Computed values

Calculations on Ba₂ZrTiO₆ (Fm3̄m, cubic) (wavelength: 589) with HSE06 with independent particles yield an α at 589 nm based on the HSE06 electronic structure of 0 per μm, an ion-clamped IPA dielectric constant computed on HSE06 bands of 4.43 and a constringence from HSE06 hybrid-functional bands of 27.2.